First-principles data

At the PBEsol ΔSCF on r2SCAN+rVV10 geometries level, a Hf atom (bonded to 4 I, and to 2 F of the surface) of intact adsorbed HfI4 on fluorinated monoclinic HfO₂(1̄11) with a surface F density of 18.3 × 10¹⁴ cm⁻² (surface coverage 0.76 nm⁻²) (remark: its lab check passed, but had no case like this; the surface is metastable, as it has a lower form; its calibration, in a metal, may not carry over; at best metastable, as a reacted form is lower; a bond of the surface opens; less sure for a transition metal in a compound) shows a core-level Hf 4f7/2 binding energy (from the vacuum level of the adsorbate-free surface, calibrated to one measured line) of 22.62 eV.